Calculated properties

| crystal | symmetry | theory | heat of formation [eV per atom] |
|---|---|---|---|
| Ti2RuO6 | P42/mnm | r²SCAN | -2.56 |